We ran DFT-r2SCAN on AlYSc2O6 (P-6m2, no. 187) and found that its mean atomic volume is 12.3 Å3/atom.
When Hf7CN6 (R-3m, no. 166) (+2% biaxial strain in the (0001) plane, other dimensions held) is calculated with vdW-DF, the average DOS within approximately ±0.4 eV of the Fermi level is 0.297 states/eV per atom.
We ran DFT-PBE on AlNaTe2 (I4/mcm, no. 140) (at 1 GPa) (remark: doubtful) and found that its reciprocal of the direction-averaged inverse hole effective mass is 0.663 m₀.
We ran DFT-r2SCAN on Ca5Cl2Br8 (P4/n, no. 85) and found that its calculated VBM–CBM gap is 4.91 eV.
When TaNbCo6 (P4/mmm) is calculated with MACE-MPA-0 (machine-learned potential), the incompressibility is 238 GPa.
When V3AsP (P4/m, no. 83) is calculated with DFT-PBE, the formation energy per atom is -0.67 eV per atom.
We ran PET-OMat-S (machine-learned potential) on W5TiN6 (C2/m, no. 12) and found that its incompressibility is 282 GPa.
When Nb2Mo3 (C2/m) is calculated with DFT-r2SCAN, the calculated VBM–CBM gap is 0.00 eV.
We ran MACE-MPA-0 (machine-learned potential) on Pb3S2Se (P-3m1) (-0.75% uniaxial strain along [11-20]) and found that its mean atomic volume is 28.2 Å3/atom.
When Mn2AuZn (P4/mmm) (-0.75% uniaxial strain along [001]) is calculated with DFT-PBE, the calculated VBM–CBM gap is 0.00 eV.
We ran DFT-r2SCAN on MnNaKF4 (P4/mmm, no. 123) and found that its largest single-site spin moment (m_max) is 4.590 Bohr magnetons.
We ran DFT-PBE on Ni3RuGeSi3 (Pm, no. 6) (remark: doubtful: it includes the strain energy of another functional's geometry) and found that its formation energy per atom is -0.46 eV per atom.